DFT results

r2SCAN+U run on Mn3O5F (space group C2/m) finished: ρλ along the worst axis = 99.9 ×10⁻¹⁶ Ω m², spin polarization of the current = 100 %
r²SCAN run on NiGa2S4 (space group C2) finished: separation of the two highest valence bands in the VBM spin channel = 0.16 eV
r²SCAN run on Sc5MgIr4 (space group P4/mmm) finished: interband contribution to ε_2 at 0.5 eV = 74, interband contribution to ε_2 at 0.75 eV = 59, interband contribution to ε_2 at 1 eV = 59, interband contribution to ε_2 at 1.25 eV = 36, interband contribution to ε_2 at 1.5 eV = 24, interband contribution to ε_2 at 2 eV = 13
r2SCAN+U run on Cu2MnZr8(PO4)12 (space group P-1) finished: net magnetization = 0.058 T